{"formula": "the aqueous oxidation of the Si-Si bond of SiH3-SiH3 (a cluster model of silicon) by H2O2 with H3O⁺", "case": "3 further explicit waters, etchant at 1 mol/L, its parts already together, one-step oxidation", "xc": "ωB97M-V/C-PCM//B3LYP-D4", "remark": "this method missed its lab check; the change with temperature is unreliable; another saddle is lower in this method", "base-10 logarithm of the per-bond Eyring rate in s⁻¹ at 80 °C and a pre-associated etchant concentration of 1 mol L⁻¹": -9.2}
{"formula": "alpha-aluminium oxide", "case": "Ca_Al, charge 0, spin 1/2, about C1 symmetry, nucleus: O with 4 Al at 1.87 to 2.15 Å and 1 O at 2.12 Å, 2.12 Å from the atom with the most spin", "xc": "HSE06 hybrid DFT", "¹⁷O A_iso [MHz]": -60.7, "¹⁷O dipolar hyperfine coupling T (A∥ = a_iso + 2T) [MHz]": -75.4, "C_Q(¹⁷O) [MHz]": -7.80, "asymmetry parameter η": 0.44, "atomic spin population (Voronoi partitioning) [electrons]": 0.456, "PAW-sphere s spin population of the atom [electrons]": 0.011}
{"formula": "gas-phase dissociative ionization e⁻ + Co(acac)(C4H6) → Co(acac) + 1,3-C4H6⁺ + 2 e⁻", "case": "acac: acetylacetonato, ligand: butadiene", "xc": "PBE0-D3(BJ)//ωB97X-D3(BJ)", "remark": "not checked against measurements", "0 K thermochemical threshold energy [eV]": 10.77}
{"formula": "tetragonal Ti₂CN", "sg": "I4₁/amd", "case": "Fᵢ, most stable site, F takes a site of N and pushes that atom out, F next to 6 Ti and 2 C and 1 N, one N atom moved from its own site to a site of C, host C displaced off the lattice sites, F taken from F2 gas", "xc": "r2SCAN+rVV10 on rescaled r2SCAN geometries", "remark": "not checked against measurements; the lowest interstitial has a host atom off its site, which may take a high barrier to reach; in the undisturbed crystal it would dissolve less, bind to vacancies much more strongly and perhaps move faster", "dissolution energy neglecting zero-point vibrations [eV]": 1.07, "energy of solution corrected for zero-point vibrations using r2SCAN frequencies [eV]": 1.10}
{"formula": "pre-reaction complex of the gas-phase oxidative addition Ru(CO)₃ + H₂S → RuH(SH)(CO)₃", "case": "singlet", "xc": "PW6B95-D3(BJ)//ωB97X-D3(BJ)", "remark": "not checked against measurements", "H − H(separated reactants) at 298 K [kJ/mol]": -111.2}
{"formula": "zinc-blende indium(III) phosphide", "sg": "F4̄3m", "case": "Ru_In, net spin 1 μB at charge 0 and 2 μB at charge -1", "xc": "r2SCAN meta-GGA", "remark": "one charge would lose its carrier to a band; such values missed their lab check", "0 K emission peak width (FWHM) for capture of a VBM hole by the -1 charge state [eV]": 0.13}
{"formula": "the gas-phase dissociative electron attachment e⁻ + SeMe(OSiMe3) → SeMe⁻ + OSiMe3", "xc": "PBE0-D3(BJ)//ωB97X-D3(BJ)", "remark": "not checked against measurements", "0 K thermochemical threshold energy [eV]": 1.06}
{"formula": "a-Al₂O₃ on a-InGaZn₄O₇", "case": "Zn atom (bonded to 4 O at 1.91 to 2.15 Å; 2.1 Å from the defect's centre; 0.1 Å into the amorphous Al2O3 from the interface) at an O vacancy (charge +2; 1.0 Å into the amorphous InGaZn4O7 from the interface) in a stack", "xc": "r2SCAN ΔSCF on HSE06 geometries", "remark": "atoms' shifts narrowly missed their lab check; one small model of the interface; includes a wider rearrangement of the stack; includes this model's interface dipole", "Zn 2p CLS vs. mean BE inside defect-free a-InGaZn₄O₇ [eV]": 1.25}
{"formula": "hexagonal titanium diboride (TiB₂)", "sg": "P6/mmm", "case": "AlB2-type structure, in shear on (10-10) along [-12-10], other stresses relaxed", "xc": "RPBE", "shear stress (true) at 35% applied shear strain [GPa]": 43.1}
{"formula": "hydroxylated MgO(111), with 13.1 bridging OH per nm²", "case": "N atom (bonded to 2 C and Hf) of intact adsorbed Hf(NMe2)4, coverage 1.09 per nm²", "xc": "PBEsol ΔSCF on r2SCAN+rVV10 geometries", "remark": "its lab check passed, but had no case like this", "N 1s binding energy (referenced to the vacuum level of the adsorbate-free surface, calibrated to one measured line) [eV]": 400.62}
{"formula": "cubic intermetallic OsAl", "sg": "Pm3̄m", "case": "interstitial helium diffusion", "xc": "PBEsol on rescaled r2SCAN geometries", "remark": "not checked against measurements", "migration energy for three-dimensional diffusion excluding zero-point energy [eV]": 0.54, "energy barrier to diffusion in 3D with zero-point vibrational energy from r2SCAN [eV]": 0.54}
{"formula": "the fifth transition state in the aqueous cleavage of the Zr-O bond of Zr(OH)3-OSi(OH)3 (a cluster model of a silicate of Zr) by H2O2 (keeping its O-O bond)", "case": "3 further explicit waters, etchant at 1 mol/L, a path on which the metal first binds the new group; at this point: Zr-O breaks", "xc": "B3LYP-D4/C-PCM", "Zr(central)–O(leaving) bond length [Å]": 3.049, "modulus of the imaginary frequency ω_i [cm^-1]": 97}
{"formula": "antipolar orthorhombic (Pbca) HfO₂ co-doped with 3.12 cat.% Mg and 3.12 cat.% W", "case": "stress-free, one quasi-random Hf30MgWO64 cell", "xc": "r2SCAN+rVV10", "V per cation [Å3]": 32.72}
{"formula": "Cl atom adsorbed on the Al-terminated Ni₂Al₃(101̄1) surface", "xc": "rev-vdW-DF2", "change in zero-point energy upon adsorption [eV]": 0.02, "adsorbate net charge from Bader charge analysis [e]": -0.88, "work-function difference between the surface with and without the adsorbate, one adsorbate per 1.21 nm² [eV]": 0.19, "maximum harmonic vibrational wavenumber of the adsorbate [cm^-1]": 223}
{"formula": "a shorted capacitor of polar (Pca21) Hf0.5Zr0.5O2 (001) between Ti-ended TiN(111) electrodes", "case": "8 cation planes thick, ordered alloy, rock-salt TiN strained to fit the film, abrupt single-domain model, polarization counted from cubic fluorite, polarized from bottom to top, with one added H atom between cation planes 3 and 4 from the bottom, one per 79 Å², neutral cell, planes counted from the interface that the polarization points away from", "xc": "r2SCAN+rVV10", "remark": "not checked against measurements; the film became distorted at an interface", "mean QTAIM charge of the cations in cation plane 1 [e]": 2.15, "mean QTAIM charge of the cations in cation plane 2 [e]": 2.66, "mean QTAIM charge of the cations in cation plane 3 [e]": 2.67, "mean QTAIM charge of the cations in cation plane 4 [e]": 2.67, "mean QTAIM charge of the cations in cation plane 5 [e]": 2.67, "mean QTAIM charge of the cations in cation plane 6 [e]": 2.62}
{"formula": "gaseous Ti(OtBu)4", "case": "name: tetrakis(tert-butoxo)titanium", "xc": "r2SCAN-D4//ωB97X-D3(BJ)", "remark": "not checked against measurements", "ionization energy without geometry relaxation [eV]": 8.16, "adiabatic ionization potential [eV]": 8.01, "adiabatic EA [eV]": 0.16, "vertical detachment energy (VDE) of the anion [eV]": 0.76}
{"formula": "H-terminated Si(001)-(2×1)", "case": "reaction GeH3SiH3(g) + H* → GeH3* + SiH4(g) (exchange with a surface group; the molecule's Ge atom gives one of its own H atoms to the leaving group, and takes the surface's) at a surface Si atom, 2.36 nm² cell", "xc": "transition-state theory on HSE06-D3(BJ)//r2SCAN+rVV10 with a CCSD(T) cluster correction", "remark": "not checked against measurements", "lg(r/s⁻¹) per vacant site for reaction from the gas phase at 400 °C and 1 Torr": -7.3, "lg(r/s⁻¹) per vacant site for reaction from the gas phase at 600 °C and 1 Torr": -5.0, "lg(r/s⁻¹) per vacant site for reaction from the gas phase at 800 °C and 1 Torr": -3.5, "lg(r/s⁻¹) per vacant site for reaction from the gas phase at 1000 °C and 1 Torr": -2.4, "decadic logarithm of the unimolecular rate constant (s⁻¹) for reaction of the adsorbed complex at 400 °C": 0.5, "decadic logarithm of the unimolecular rate constant (s⁻¹) for reaction of the adsorbed complex at 600 °C": 3.4}
{"formula": "trigonal tantalum heminitride (Ta₂N)", "sg": "P3̄1m", "case": "Ir_N, the lowest of the inequivalent sites", "xc": "optB86b-vdW on r2SCAN geometries", "remark": "not checked against measurements", "solution energy of Ir relative to bulk Ir and N₂ [eV]": 7.24}
{"formula": "vacant O site near the interface of SiO₂ on the (001) surface of Si₀.₇₅Ge₀.₂₅ strained to Si", "case": "2.0 Å into the amorphous SiO2 from interface 1, total charge 0, reaction: Si-Si + NH3 → Si-NH2 + H-Si", "xc": "HISS", "remark": "one path at one site in one model; an end point may not be fully relaxed; more than one step, with one saddle converged; not checked against measurements", "barrier for the forward reaction [eV]": 0.86}
{"formula": "amorphous In-Ga-Zn oxide (In:Ga:Zn = 2:3:1)", "case": "In atom (bonded to 5 O; 2.68 Å from the defect) at interstitial H (charge -1; as a hydroxyl; nearest metals In at 2.6 Å, In at 2.7 Å, In at 2.7 Å, In at 2.8 Å and In at 2.9 Å)", "xc": "LAK on r2SCAN geometries", "remark": "such values missed their lab check, which had only other elements; a learned potential made the glass; it may ionize in a larger cell; metals trap two of the electrons, and in HSE06 such forms are almost never as stable as charge +1; includes a lasting rearrangement of the glass", "¹¹⁵In C_Q [MHz]": -174}
{"formula": "monoclinic hafnium dioxide", "case": "Ba_Hf–Nb_Hf center, charge 0, spin 1/2, about C1 symmetry, nucleus: Hf with 7 O at 2.00 to 2.77 Å, 2.77 Å from the atom with the most spin", "xc": "DD-PBE0 on HSE06 geometries", "remark": "this charge is never the stable one", "atomic spin population (Voronoi partitioning) [electrons]": -0.009}
{"formula": "V_O–F complex near the a-ZrO₂/a-Al₂O₃ interface", "case": "5.2 Å into the amorphous Al2O3 from interface 1", "xc": "HSE06 hybrid DFT", "remark": "one site in one model", "total spin magnetic moment (q = +3) [μ_B]": 0.00, "shortest bond length of the F atom, to Al, charge state +3 [Å]": 1.787, "IAO atomic charge of F for the defect in charge state +3 [e]": -0.47}
{"formula": "a free-standing (001) film of 10 cation layers cut from rutile (P42/mnm) GeO2", "case": "2×2 cell, with 8 H2O taken up on each face per 78 Å² cell", "xc": "one-shot HSE06 on r2SCAN+rVV10 orbitals and geometries", "remark": "the same calculation in r2SCAN+rVV10 missed its lab check", "specific surface energy (mean of both faces, relative to the crystal and free H2O at 0 K) [J/m^2]": -0.20, "total-energy change on adsorption per H₂O added to the pristine slab (negative if stabilizing) [eV]": -1.442}
{"formula": "cubic aluminium (Al)", "sg": "Fm3̄m", "case": "zinc atoms randomly occupying aluminum lattice sites, 25.0 per 100 lattice sites", "xc": "r2SCAN on PBEsol geometries", "approximate percentage of the projected density of states at E_F on Al atoms [%]": 61, "approximate percentage of the projected density of states at E_F on Zn atoms [%]": 39}